{"formula": "Ag5Pb2O6", "sg": "P-31m", "case": "-3.6% uniaxial strain along [0001], other dimensions held", "xc": "PET-OMat-S (machine-learned potential)", "ΔE vs. the undeformed cell [meV atom⁻¹]": 11.44, "axial stress under uniaxial loading (tensile positive) [GPa]": -6.524}
{"formula": "HfSnS4", "sg": "P-3m1", "xc": "GW (G0W0 from PBE)", "calculated energy band gap [eV]": 1.82}